First-principles data

Fe3CaSi4O12 [C2] by r2SCAN+U -> calculated density 3.80 g cm⁻³, energy relative to the most stable decomposition products 7 meV atom⁻¹
Bi2Ge2Se5 [P-3m1] by hybrid DFT (HSE06) -> calculated energy gap 0.85 eV
Cs4P2Se9 [C2/c] by DFT (r2SCAN) -> cell volume per atom 36.5 A^3/atom
Cd3HgS4 [P-43m] by r2SCAN's bands fitted to HSE06's (with spin-orbit coupling) -> Eg of the adopted band structure in HSE06 with spin-orbit interaction 1.65 eV
W3Nb5Na3K5O24 [P1] by DFT (r2SCAN) -> calculated density 5.60 g cm⁻³, energy relative to the most stable decomposition products 13 meV atom⁻¹, cohesive energy Ec 5.88 eV atom⁻¹, density of states at the Fermi energy 0.15 per eV per atom
L12 Mn3Ir [Pm-3m] by DFT (r2SCAN) -> calculated density 10.66 g cm⁻³, energy relative to the most stable decomposition products -57 meV atom⁻¹, cohesive energy Ec 4.57 eV atom⁻¹, density of states at the Fermi energy 0.37 per eV per atom; vs measured: density = 11070 kg/m³ (L12 (AuCu3 type))
MgPbLi2O4 [I-4m2] by DD-RSH-CAM with spin-orbit coupling -> calculated smallest vertical gap relative to the band gap Eg, both from DD-RSH-CAM 0.81 eV
Zn2MgSe3 [Cc], bands: hse06, direction: fastest, kelvin: 300, field: 100, length: 50, height: 0.9 by ensemble Monte Carlo (on r2SCAN's valleys corrected by HSE06, with an input set by hand) (remark: with an input chosen by hand) -> maximum electron drift velocity 1.76 10⁷ cm/s, electric field to reach 90% of the maximum electron drift velocity 33 kV/cm, threshold field Eth for peak electron velocity 43 kV/cm, electron velocity roll-off from the peak field Ep to 2E_p 34 %, electron vd (100 kV/cm) 1.06 10⁷ cm/s, electron ⟨E⟩ at 100 kV/cm 0.834 eV
(10-12)-oriented Mn3Hf surface [P3m1] by DFT (r2SCAN) -> specific surface energy 2.07 J/m2
(110)-oriented V2NbB4 surface [Immm] by DFT (r2SCAN) -> work function 4.48 eV
Ba3Mn2O8 [R-3m] by r2SCAN with the gap of HSE06, with independent particles -> extinction coefficient k of the film at 365 nm 0.00, refractive index n of the film at 365 nm 2.23
Cu2S [P43212] by hybrid DFT (HSE06) -> calculated direct gap Eg^dir 1.95 eV; vs measured: Cu2S (γ (chalcocite), P21/c): smallest direct gap = 1.7 eV (film, 300 K, transmission and reflection)